Simulation summary

crystal, space group, case, theory, remark, electron effective mass [m_e]
HfZr3O8, C2/c, -, PBE, -, 0.85
AsCsH2O4, No. 11, under uniaxial strain of +0.5% in the [100] direction, PBE, -, 0.56
Al5N6Y, No. 123, -, r2SCAN, -, 0.23
Ge5Se7Sn3Te, No. 6, -, rev-vdW-DF2, -, 0.23
KO6Sn2Y, No. 38, at a pressure of 7.5 GPa, LDA, -, 0.26
ScYAlN3, P3m1, -, LDA, doubtful: the gap is so narrow that the bands may be inverted, 0.28
MgB2ZrO6, R-3, -1.5% biaxial strain in the (0001) plane, PBE, doubtful, 2.99
Ca2PH, P3m1, -, PBE, -, 1.17
In2Ga2P3As, R3m, +3% uniaxial strain along [0001], r2SCAN, -, 0.06
CdI8Na6, No. 225, -, r2SCAN+D3(BJ), -, 0.44
Cd2I6Pb, No. 160, -, LDA, -, 0.36
AgAlCl4, No. 112, -, PBE, -, 0.49